Computed values

Compound, System, Theory, Remark, E_ads of the reactant prior to reaction (more negative = stronger binding) [eV]
hydroxylated α-cristobalite SiO2(101) surface with a single-silanol density of 4.9 OH/nm², "etch step F2(g) → F (near the surface, with no covalent bond to it) + F (on the site's own Si), with none of the surface's bonds parted, where F isn't free, but shares its unpaired electron with O, 2.1 Å away (the first reaction of F2 near the Si-O back bond of (*O)3SiF), surface unit cell of 1.63 nm²", RPBE//r2SCAN+rVV10, not checked against measurements, 0.01